Calculations on AuIn$_{2}$Sn$_{2}$(010) surface (Fmm2, No. 42) (9.7 Å thick layer) with DFT (PBE) yield a density of states within about 0.2 eV of the Fermi energy of 0.433 states/eV per atom.
Calculations on Nb at the vanadium position in V$_{2}$HfMoO$_{8}$ (Cmmm, No. 65) (1-in-4 replacement) with DFT (PBE) (remark: doubtful) yield a ΔE$_{sub}$ of -1.15 eV.
Calculations on a neutral missing Bi atom in Ga$_{2}$SbBi (R3m, No. 160) (28 atoms per supercell) with DFT (PBE) yield an avg. 1NN radial relaxation around the defect (+ outward, − inward) of -0.411 Å and a largest displacement of a host atom of 0.758 Å.
Calculations on NaLiMgC2O6 (R3) with SevenNet-0 (machine-learned potential) yield a compression modulus of 37 GPa.
With DFT (PBEsol), we obtain for a neutral C interstitial in Zr$_{2}$CN (P4/mmm, No. 123) (32-atom cell, chemical potentials of the pure elements) an E$_{f}$ of 4.34 eV.
With HSE06@PBE, we obtain for a sheet of WSeTe (P6$_{3}$mc, No. 186) (3 layers thick) (remark: doubtful: the step to a band edge, which was taken from another method's bands, may not hold here) a calculated energy gap of 0.75 eV.
Calculations on K4Mg3NiF12 (Im-3m) with DFT (r2SCAN) yield an enthalpy of formation of -3.37 eV/atom.
Calculations on Sn3Si5 (Pm) with DFT (r2SCAN) yield a hole effective mass (harmonic mean over directions) of 0.141 m_e.
Calculations on WSiC$_{2}$(11-20) surface (R3m, No. 160) (9.3 Å thick layer) with DFT (PBE) yield a density of states within about 0.2 eV of the Fermi energy of 0.404 states/eV per atom.
With rigid-ion Morse (force field), we obtain for BaSrZr2O6 (I-42m) a stiffness matrix element C44 of 77.80 GPa, a Voigt-Reuss-Hill Poisson ratio ν$_{VRH}$ of 0.244, a longitudinal sound speed in the polycrystalline material of 7.080 km s⁻¹, a transverse wave speed c$_{T}$ in a polycrystalline solid of 4.121 km s⁻¹ and a Debye temperature from elastic wave velocities of 558.0 K.
With DFT (LDA), we obtain for Fe at the Mo position in 3R-MoTe$_{2}$ (R3m, No. 160) (14.3% Fe substitution) (remark: doubtful: the moment doesn't fit the electron count, so bands are partly filled on this k-mesh) a calculated HOMO-LUMO gap of 0.000 eV.
Calculations on YB$_{6}$(111) surface (Pm-3m, No. 221) (9.3 Å thick layer) with DFT (LDA) yield an avg. NN distance r$_{NN}$ of 1.777 Å, a film thickness t from the outermost nuclear positions of 7.716 Å and a minimum interatomic distance of 1.593 Å.